Computed values

compound	space group	system	theory	remark	result
monoclinic HfO2(-111), hydroxylated with 2.3 nm⁻² terminal OH, 2.3 nm⁻² bridging OH and 2.3 nm⁻² H2O	-	reaction O-H* + AlMe2(OiPr) → O-AlMe(OiPr)* + CH4 (first ligand exchange), 1.31 nm² supercell	transition-state theory on HSE06-D3(BJ)//r2SCAN+rVV10	r2SCAN+rVV10 missed its lab check on barriers; other bonds change too	log10 of the rate coefficient in s⁻¹ for crossing the barrier out of the adsorbed state at 100 °C 4.5; log10 of the rate coefficient in s⁻¹ for crossing the barrier out of the adsorbed state at 200 °C 6.2; log10 of the rate coefficient in s⁻¹ for crossing the barrier out of the adsorbed state at 300 °C 7.3; log10 of the rate coefficient in s⁻¹ for crossing the barrier out of the adsorbed state at 400 °C 8.1
the gas-phase dissociation Mg(NEtMe)2 → Mg(NEtMe) + NEtMe	-	-	B2GP-PLYP-D3(BJ)//ωB97X-D3(BJ)	not checked against measurements	bond dissociation energy at 0 K 2.97 eV
ZrC	Fm-3m	under [110] uniaxial tensile stress	DFT (r2SCAN)	-	transverse strain along [001] at 1% tensile strain -0.2 %; transverse strain along [001] at 2.5% tensile strain -0.5 %; transverse strain along [001] at 5% tensile strain -0.9 %; transverse strain along [001] at 7.5% tensile strain -1.4 %; transverse strain along [001] at 10% tensile strain -1.9 %; transverse strain along [001] at 12.5% tensile strain -2.4 %
the aqueous oxidation of the Si-Si bond of Si(OH)-Si at a corner of a ten-atom cage cut from silicon and capped with H, as on a (111) face (a cluster model of silicon) by H2O2 with NH3	-	3 further explicit waters, etchant at 1 mol/L, its parts already together, multistep oxidation	ωB97M-V/C-PCM//B3LYP-D4	this method missed its lab check; rough, as its top isn't a saddle	effective activation Gibbs energy at 25 °C (maximum rise above the lowest preceding minimum, reactants included) 62.9 kJ mol⁻¹; log10 of the per-bond transition state theory rate in s⁻¹ at 25 °C with 1 M preformed etchant complex 1.8